formula  symmetry  system  theory  remark  result  experiment
hexagonal La2O3  P-3m1  +1.5% uniaxial strain along [11-20]  DD-RSH-CAM  -  computed E$_g$^dir 6.623 eV  La2O3 (C-form, Ia-3): optical gap 5.6 eV (film, onset of strong absorption, UV absorption edge)
Cd1 Hg1 Se3 Zn1  Cc, No. 9  +2% strain along [010], no Poisson relaxation  Stillinger-Weber (force field)  without LO-TO splitting  ω$_{max}$(Γ) 305 1/cm  -